Relaxed structures from a DFT study of interstitial H at the Ga core of the Frank partial of vacancy type in GaAs (F-43m)

They can include metastable forms and reference structures, such as a clean host or a free molecule. Learned potentials proposed many of the starting structures, and made any amorphous part.

The defect in the dipole's cell (As308Ga308H, charge +1), relaxed in r2SCAN:
617
Lattice="21.3215 -21.2769 -1.8854 20.0624 21.2769 1.9412 0 0 16.0337" pbc="T T T"
Ga 26.302 -1.216 -0.065
As 23.969 -11.877 0.049
Ga 26.289 -11.047 0.027
As 26.293 -8.585 0.032
Ga 28.546 -7.629 0.003
As 33.071 -7.452 0.034
Ga 7.865 -6.64 0.043
Ga 35.278 -6.263 0.05
As 28.523 -5.21 0.013
Ga 23.993 -4.545 0.031
As 7.915 -4.171 0.032
Ga 30.57 -3.896 0.04
As 35.287 -3.735 0.047
Ga 10.278 -3.618 -0.032
Ga 3.355 -2.956 0.03
As 24.058 -2.109 0.019
As 3.498 -0.472 0.043
As 37.718 -0.353 0.047
As 19.108 -18.341 0.091
Ga 21.496 -17.579 0.093
As 21.584 -15.117 0.072
Ga 23.941 -14.341 0.059
Ga 16.942 -14.107 0.077
As 16.997 -11.641 0.07
Ga 19.343 -10.953 0.064
Ga 12.428 -10.403 0.077
As 19.373 -8.503 0.061
As 12.445 -7.949 0.089
Ga 21.694 -7.76 0.05
Ga 14.812 -7.39 0.059
As 21.698 -5.314 0.051
As 14.845 -4.959 0.06
Ga 17.189 -4.328 0.065
Ga 37.647 -2.849 0.054
As 17.242 -1.909 0.087
Ga 19.553 -1.17 0.065
Ga 12.701 -0.594 0.094
Ga 14.953 2.118 0.216
As 12.599 1.737 0.871
Ga 9.472 7.563 1.785
As 7.36 6.181 1.938
As 14.092 7.655 1.923
As 9.534 10.024 1.875
As 16.307 11.027 1.949
Ga 11.685 11.331 1.914
Ga 27.46 -14.295 2.034
As 27.473 -11.791 2.039
Ga 29.687 -10.633 2.014
As 29.764 -8.162 2.03
Ga 25.133 -7.798 2.039
Ga 31.889 -6.782 2.04
As 25.108 -5.35 2.041
Ga 27.38 -4.515 2.023
As 31.899 -4.253 2.039
As 4.506 -3.835 2.032
Ga 6.895 -3.167 2.034
Ga 34.079 -2.927 2.047
As 27.312 -2.073 2.028
H 28.765 -1.608 2.027
Ga 22.978 -1.243 2.046
As 7.173 -0.654 2.023
As 34.096 -0.314 2.041
Ga 4.814 0.316 2.021
Ga 31.903 0.936 2.03
As 22.983 1.181 2.044
Ga 25.289 1.948 2.032
As 4.969 2.817 2.01
As 32.147 3.439 2.022
Ga 7.376 3.603 2.018
Ga 34.534 4.022 2.024
As 25.3 4.355 2.023
As 18.536 4.525 2.043
Ga 27.644 4.922 2.02
Ga 20.822 5.306 2.025
As 34.646 6.51 2.013
As 27.725 7.355 2.005
As 20.844 7.744 1.992
Ga 30.102 7.863 2.008
Ga 23.157 8.483 1.996
Ga 16.336 8.584 1.962
As 30.123 10.319 1.999
As 23.187 10.925 1.982
Ga 25.526 11.605 1.989
Ga 18.612 11.867 1.964
As 25.563 14.052 1.978
As 18.637 14.323 1.955
Ga 20.978 15.105 1.966
As 21.046 17.565 1.959
As 22.682 -18.407 2.102
Ga 17.942 -17.489 2.094
As 25.118 -15.149 2.067
As 18.062 -15.012 2.081
Ga 20.423 -14.281 2.077
As 20.474 -11.819 2.067
As 13.545 -11.337 2.07
Ga 22.809 -11.058 2.056
Ga 15.897 -10.717 2.073
As 22.827 -8.602 2.053
As 15.92 -8.267 2.074
As 8.959 -7.567 2.054
Ga 18.266 -7.624 2.067
Ga 11.308 -6.963 2.063
As 18.29 -5.187 2.07
As 11.324 -4.48 2.07
Ga 20.601 -4.455 2.059
Ga 13.732 -4.114 2.066
As 20.678 -2.019 2.061
As 13.705 -1.719 2.074
Ga 16.081 -1.075 2.08
Ga 38.956 0.457 2.051
As 16.255 1.316 2.091
Ga 18.52 2.096 2.061
Ga 13.993 5.261 2.126
As 11.569 4.744 2.537
As 12.744 1.498 3.385
As 10.849 6.881 3.662
Ga 12.896 8.277 3.905
As 12.892 10.711 3.923
As 15.149 14.251 3.943
As 17.505 17.599 3.948
As 19.971 20.877 3.949
Ga 26.277 -11.046 4.045
As 26.285 -8.582 4.046
As 12.448 -7.936 4.044
Ga 28.522 -7.594 4.031
As 33.076 -7.466 4.039
As 28.51 -5.185 4.043
Ga 30.569 -3.892 4.034
Ga 3.356 -2.96 4.028
As 3.503 -0.476 4
Ga 1.166 0.397 3.996
Ga 35.373 0.523 4.046
Ga 15.04 2.112 4.027
As 8.554 2.611 4.045
As 35.619 3.051 4.033
Ga 3.751 3.65 3.996
As 28.735 4.111 4.045
As 21.912 4.455 4.037
Ga 31.123 4.473 4.035
Ga 24.218 5.195 4.041
Ga 17.429 5.349 4.045
As 31.211 6.931 4.015
Ga 33.574 7.48 4.019
As 24.271 7.623 4
As 17.437 7.781 3.986
Ga 26.61 8.276 3.986
Ga 19.733 8.588 3.997
As 26.642 10.709 3.986
As 19.748 11.036 3.975
Ga 29.015 11.251 3.999
Ga 15.132 11.772 3.952
Ga 22.074 11.798 3.983
As 22.12 14.254 3.972
Ga 24.474 14.969 3.983
Ga 17.469 15.13 3.956
Ga 19.875 18.4 3.958
As 19.11 -18.342 4.102
Ga 21.498 -17.583 4.107
As 21.582 -15.12 4.085
Ga 23.938 -14.344 4.075
Ga 16.949 -14.102 4.083
As 23.962 -11.879 4.063
As 17.001 -11.639 4.075
Ga 19.347 -10.951 4.072
Ga 12.436 -10.39 4.059
As 19.377 -8.501 4.07
Ga 21.698 -7.76 4.061
Ga 14.812 -7.369 4.084
Ga 7.858 -6.636 4.058
Ga 35.279 -6.264 4.058
As 21.702 -5.314 4.062
As 14.837 -4.933 4.093
Ga 23.998 -4.546 4.057
Ga 17.186 -4.324 4.076
As 7.9 -4.164 4.063
As 35.286 -3.735 4.052
Ga 37.646 -2.848 4.064
As 24.061 -2.11 4.071
As 17.242 -1.905 4.067
Ga 19.553 -1.163 4.057
Ga 26.306 -1.222 4.132
Ga 12.707 -0.787 4.134
As 37.716 -0.352 4.055
Ga 8.247 0.11 4.147
As 30.549 0.514 4.075
As 26.396 1.15 4.051
As 19.559 1.266 4.091
Ga 21.855 2.023 4.051
As 15.169 4.505 4.086
Ga 10.268 -3.642 4.176
Ga 11.026 3.09 4.251
Ga 29.726 -1.693 4.496
As 10.352 -1.224 4.815
Ga 28.605 1.829 4.821
Ga 9.559 7.32 5.786
As 9.6 9.873 5.832
As 7.348 6.143 5.9
As 13.993 7.525 5.938
Ga 11.685 11.308 5.923
Ga 27.494 -14.318 6.047
As 27.488 -11.81 6.036
Ga 29.716 -10.68 5.958
As 29.776 -8.2 6.007
Ga 31.897 -6.807 6.044
Ga 27.4 -4.396 6.049
As 31.909 -4.289 6.048
As 4.47 -3.85 6.041
Ga 4.667 0.337 6.03
Ga 25.216 1.927 6.039
As 4.953 2.819 5.999
As 32.165 3.441 6.041
Ga 7.376 3.595 6.018
Ga 34.542 4.034 6.038
As 25.34 4.351 6.031
Ga 27.671 5.065 6.025
Ga 20.805 5.296 6.041
As 34.653 6.518 6.027
As 27.711 7.46 6.011
As 20.856 7.737 5.998
Ga 30.107 7.886 6.012
Ga 16.248 8.517 5.98
Ga 23.167 8.484 6.001
As 30.133 10.337 6.006
As 23.188 10.924 5.988
As 16.282 10.981 5.962
Ga 25.532 11.586 5.996
Ga 18.591 11.844 5.975
As 25.562 14.038 5.99
As 18.628 14.307 5.963
Ga 20.971 15.097 5.972
As 21.044 17.559 5.962
As 22.694 -18.406 6.114
Ga 17.944 -17.485 6.103
As 25.137 -15.151 6.075
As 18.063 -15.006 6.09
Ga 20.423 -14.276 6.086
As 20.478 -11.812 6.077
As 13.538 -11.31 6.078
Ga 22.812 -11.045 6.067
Ga 15.899 -10.726 6.079
As 22.839 -8.586 6.064
As 15.923 -8.283 6.076
Ga 25.147 -7.771 6.051
As 8.973 -7.572 6.06
Ga 18.266 -7.627 6.075
Ga 11.358 -7.091 6.077
As 25.145 -5.317 6.054
As 18.287 -5.192 6.078
As 11.41 -4.663 6.083
Ga 20.597 -4.459 6.067
Ga 13.744 -4.01 6.1
Ga 6.836 -3.168 6.064
Ga 34.083 -2.945 6.058
As 20.643 -2.025 6.076
As 27.72 -1.958 6.065
As 13.854 -1.566 6.142
Ga 22.943 -1.252 6.068
Ga 16.202 -1.031 6.088
As 6.924 -0.638 6.083
As 34.133 -0.326 6.055
Ga 38.967 0.455 6.061
Ga 31.965 0.921 6.065
As 22.94 1.173 6.053
As 16.054 1.371 6.133
Ga 18.384 2.113 6.079
As 18.506 4.538 6.069
Ga 13.896 5.076 6.072
As 12.108 3.431 6.383
As 10.381 -1.188 7.341
Ga 28.618 1.84 7.291
As 10.706 6.859 7.843
Ga 12.829 8.2 7.935
As 12.874 10.664 7.933
Ga 26.288 -11.047 8.045
As 26.292 -8.586 8.049
Ga 28.54 -7.626 8.025
As 28.516 -5.212 8.036
As 7.915 -4.171 8.048
Ga 30.564 -3.899 8.044
Ga 10.278 -3.618 7.985
Ga 3.355 -2.957 8.047
Ga 8.333 0.205 7.963
Ga 1.165 0.398 8.036
As 26.399 1.18 8.039
As 8.586 2.819 8.045
As 35.625 3.051 8.041
Ga 3.771 3.65 8.005
As 28.74 4.135 8.015
As 21.919 4.456 8.041
Ga 31.127 4.502 8.026
Ga 24.22 5.202 8.015
As 31.213 6.954 8.02
Ga 33.575 7.503 8.024
As 24.268 7.628 8.013
As 17.446 7.782 7.981
Ga 26.608 8.277 8.032
Ga 19.739 8.586 7.991
As 26.639 10.708 8.012
As 19.748 11.033 7.98
Ga 29.01 11.25 8.008
Ga 15.111 11.756 7.957
Ga 22.073 11.794 7.989
As 15.144 14.244 7.952
As 22.111 14.248 7.98
Ga 24.461 14.958 7.987
Ga 17.466 15.128 7.964
As 17.507 17.6 7.957
Ga 19.882 18.403 7.965
As 19.998 20.88 7.957
As 19.111 -18.34 8.108
Ga 21.498 -17.578 8.11
As 21.585 -15.116 8.089
Ga 23.942 -14.34 8.076
Ga 16.952 -14.095 8.094
As 23.97 -11.876 8.066
As 17.004 -11.631 8.087
Ga 19.349 -10.946 8.081
Ga 12.431 -10.398 8.094
As 19.381 -8.496 8.079
As 12.446 -7.945 8.106
Ga 21.702 -7.753 8.069
As 33.077 -7.463 8.053
Ga 14.814 -7.388 8.076
Ga 7.865 -6.64 8.06
Ga 35.279 -6.262 8.069
As 21.709 -5.306 8.069
As 14.846 -4.957 8.078
Ga 24.008 -4.542 8.059
Ga 17.19 -4.326 8.084
As 35.285 -3.733 8.069
Ga 37.646 -2.848 8.073
As 24.109 -2.107 8.053
As 17.239 -1.907 8.109
Ga 19.548 -1.167 8.091
Ga 26.361 -1.191 8.071
Ga 12.699 -0.594 8.11
As 3.499 -0.472 8.059
As 37.718 -0.352 8.067
As 30.544 0.515 8.051
Ga 35.374 0.522 8.064
As 19.563 1.262 8.054
Ga 21.857 2.024 8.056
As 15.11 4.522 8.115
Ga 17.384 5.352 8.078
Ga 29.584 -1.693 8.156
Ga 14.953 2.119 8.232
Ga 10.73 4.349 8.16
As 12.598 1.738 8.888
Ga 9.472 7.561 9.802
As 14.092 7.655 9.939
As 9.534 10.021 9.893
Ga 11.687 11.323 9.93
Ga 29.687 -10.633 10.031
As 29.764 -8.167 10.047
Ga 27.409 -4.405 10.042
As 4.506 -3.835 10.049
As 27.727 -1.965 10.047
As 7.173 -0.654 10.04
Ga 4.815 0.316 10.038
Ga 31.898 1.02 10.047
Ga 25.281 1.973 10.049
As 4.97 2.817 10.027
As 32.167 3.496 10.038
Ga 7.376 3.603 10.034
Ga 34.554 4.044 10.041
As 25.299 4.375 10.04
Ga 27.645 4.937 10.037
Ga 20.82 5.309 10.042
As 7.359 6.18 9.955
As 34.657 6.528 10.03
As 27.725 7.368 10.022
As 20.843 7.747 10.009
Ga 30.102 7.877 10.025
Ga 23.157 8.486 10.013
Ga 16.336 8.584 9.979
As 30.124 10.33 10.016
As 23.187 10.927 9.999
As 16.307 11.026 9.966
Ga 25.527 11.606 10.005
Ga 18.613 11.867 9.98
As 25.563 14.053 9.995
As 18.638 14.323 9.971
Ga 20.979 15.104 9.983
As 21.046 17.564 9.975
As 22.682 -18.407 10.119
Ga 17.946 -17.485 10.11
As 25.119 -15.149 10.084
As 18.066 -15.008 10.097
Ga 20.427 -14.276 10.094
Ga 27.46 -14.296 10.051
As 20.481 -11.812 10.084
As 27.474 -11.792 10.056
As 13.549 -11.33 10.088
Ga 22.816 -11.047 10.073
Ga 15.902 -10.712 10.09
As 22.841 -8.587 10.07
As 15.924 -8.262 10.091
Ga 25.15 -7.774 10.056
As 8.959 -7.565 10.073
Ga 18.27 -7.62 10.084
Ga 11.308 -6.962 10.081
Ga 31.895 -6.795 10.057
As 25.151 -5.319 10.058
As 18.295 -5.183 10.088
As 11.323 -4.48 10.087
Ga 20.607 -4.451 10.076
As 31.896 -4.278 10.056
Ga 13.731 -4.114 10.083
Ga 6.895 -3.167 10.051
Ga 34.063 -2.927 10.064
As 20.691 -2.014 10.078
As 13.7 -1.719 10.091
Ga 22.996 -1.242 10.064
Ga 16.073 -1.073 10.097
As 34.075 -0.296 10.057
Ga 38.959 0.458 10.068
As 22.983 1.184 10.061
As 16.253 1.318 10.108
Ga 18.518 2.099 10.078
As 18.534 4.528 10.06
Ga 13.993 5.261 10.142
As 11.57 4.742 10.552
As 12.743 1.498 11.403
As 10.85 6.88 11.679
Ga 29.583 -1.692 11.937
Ga 12.898 8.274 11.922
As 12.895 10.707 11.94
Ga 28.516 -7.594 12.042
Ga 3.356 -2.96 12.045
Ga 26.363 -1.198 12.032
As 3.504 -0.476 12.017
Ga 1.167 0.397 12.013
As 30.546 0.514 12.044
Ga 15.039 2.114 12.044
As 35.626 3.054 12.047
Ga 3.751 3.65 12.013
Ga 31.127 4.5 12.048
As 31.213 6.952 12.033
Ga 33.579 7.489 12.036
As 24.27 7.629 12.018
As 17.437 7.782 12.004
Ga 26.61 8.28 12.006
Ga 19.733 8.589 12.015
As 26.642 10.712 12.004
As 19.748 11.036 11.992
Ga 29.015 11.253 12.019
Ga 15.132 11.771 11.969
Ga 22.074 11.798 12.001
As 15.151 14.25 11.96
As 22.12 14.254 11.99
Ga 24.474 14.969 12
Ga 17.47 15.13 11.973
As 17.506 17.599 11.965
Ga 19.876 18.4 11.974
As 19.973 20.877 11.966
As 19.11 -18.341 12.119
Ga 21.498 -17.583 12.124
As 21.582 -15.119 12.102
Ga 23.938 -14.344 12.091
Ga 16.95 -14.101 12.099
As 23.961 -11.878 12.08
As 17.003 -11.637 12.092
Ga 26.275 -11.046 12.061
Ga 19.349 -10.948 12.089
Ga 12.436 -10.39 12.077
As 26.283 -8.584 12.063
As 19.381 -8.498 12.086
As 12.448 -7.936 12.062
Ga 21.703 -7.755 12.076
As 33.083 -7.476 12.054
Ga 14.812 -7.369 12.101
Ga 7.858 -6.636 12.077
Ga 35.28 -6.263 12.073
As 21.712 -5.308 12.077
As 28.503 -5.19 12.056
As 14.836 -4.933 12.11
Ga 24.011 -4.545 12.063
Ga 17.185 -4.323 12.092
As 7.9 -4.164 12.08
Ga 30.562 -3.896 12.064
As 35.285 -3.733 12.064
Ga 37.645 -2.847 12.079
As 24.11 -2.109 12.071
As 17.238 -1.905 12.079
Ga 19.547 -1.161 12.065
As 37.717 -0.351 12.07
Ga 35.373 0.524 12.051
As 26.398 1.174 12.057
As 19.557 1.268 12.107
Ga 21.853 2.026 12.066
As 8.554 2.611 12.062
As 28.74 4.128 12.058
As 15.168 4.507 12.104
As 21.911 4.458 12.053
Ga 24.214 5.203 12.06
Ga 17.428 5.349 12.063
Ga 10.267 -3.642 12.193
Ga 12.705 -0.787 12.152
Ga 8.247 0.109 12.165
Ga 11.026 3.09 12.268
As 10.351 -1.224 12.833
Ga 28.617 1.838 12.799
Ga 9.559 7.318 13.803
As 9.6 9.869 13.848
As 7.348 6.142 13.917
Ga 11.687 11.301 13.94
Ga 29.716 -10.681 13.972
As 29.777 -8.2 14.016
Ga 31.897 -6.806 14.049
As 27.719 -1.959 14.043
Ga 4.666 0.337 14.047
Ga 31.965 0.919 14.033
As 4.953 2.819 14.016
As 32.165 3.44 14.037
Ga 7.376 3.595 14.035
Ga 34.542 4.035 14.048
As 25.34 4.351 14.043
Ga 27.671 5.065 14.042
As 34.654 6.519 14.043
As 13.993 7.525 13.957
As 27.711 7.46 14.03
As 20.856 7.737 14.015
Ga 30.107 7.885 14.035
Ga 16.248 8.516 13.998
Ga 23.166 8.484 14.022
As 30.133 10.337 14.026
As 23.188 10.924 14.007
As 16.283 10.98 13.979
Ga 25.532 11.586 14.015
Ga 18.592 11.844 13.992
As 25.562 14.038 14.008
As 18.628 14.307 13.981
Ga 20.971 15.097 13.99
As 21.045 17.559 13.979
As 22.693 -18.406 14.131
Ga 17.94 -17.487 14.119
As 25.137 -15.151 14.092
As 18.06 -15.008 14.107
Ga 20.421 -14.277 14.103
Ga 27.494 -14.318 14.064
As 20.476 -11.813 14.094
As 27.488 -11.81 14.052
As 13.535 -11.317 14.095
Ga 22.811 -11.046 14.084
Ga 15.896 -10.73 14.096
As 22.838 -8.587 14.081
As 15.922 -8.286 14.093
Ga 25.146 -7.772 14.068
As 8.972 -7.574 14.078
Ga 18.264 -7.629 14.09
Ga 11.357 -7.092 14.094
As 25.144 -5.318 14.069
As 18.286 -5.194 14.092
As 11.409 -4.664 14.1
Ga 20.596 -4.46 14.079
Ga 27.398 -4.396 14.058
As 31.908 -4.287 14.059
Ga 13.744 -4.011 14.117
As 4.469 -3.85 14.059
Ga 6.836 -3.168 14.081
Ga 34.083 -2.945 14.068
As 20.641 -2.026 14.074
Ga 22.941 -1.253 14.056
Ga 16.202 -1.031 14.103
As 6.924 -0.638 14.101
As 34.134 -0.326 14.06
Ga 38.967 0.455 14.075
As 22.94 1.173 14.064
Ga 25.215 1.927 14.056
Ga 18.384 2.112 14.096
As 18.505 4.538 14.087
Ga 13.896 5.076 14.09
Ga 20.804 5.296 14.059
As 13.854 -1.567 14.158
As 16.054 1.371 14.15
As 12.108 3.432 14.4
Ga 28.605 1.83 15.269
As 10.382 -1.188 15.359
Ga 29.724 -1.697 15.609
As 10.706 6.859 15.86
Ga 8.333 0.205 15.98
As 30.548 0.513 16.021
As 26.396 1.155 16.044
Ga 3.771 3.65 16.022
As 28.734 4.116 16.028
Ga 31.123 4.474 16.039
Ga 24.223 5.193 16.034
As 31.211 6.933 16.037
Ga 33.57 7.495 16.042
As 24.269 7.622 16.031
As 17.446 7.781 15.998
Ga 12.829 8.2 15.954
Ga 19.739 8.585 16.009
As 12.874 10.664 15.953
As 26.638 10.705 16.03
As 19.748 11.032 15.998
Ga 29.01 11.248 16.028
Ga 15.11 11.756 15.973
Ga 22.073 11.794 16.008
As 15.144 14.244 15.968
As 22.111 14.248 15.998
Ga 24.46 14.958 16.005
Ga 17.466 15.128 15.98
As 17.507 17.6 15.971
Ga 19.882 18.403 15.982
As 19.998 20.88 15.973
Ga 1.163 0.398 16.052
Ga 35.374 0.522 16.069
As 19.564 1.26 16.069
Ga 21.859 2.021 16.07
As 8.586 2.819 16.062
As 35.62 3.049 16.055
As 15.11 4.521 16.133
As 21.92 4.453 16.057
Ga 17.384 5.351 16.096
Ga 26.608 8.273 16.051
Ga 10.73 4.349 16.178
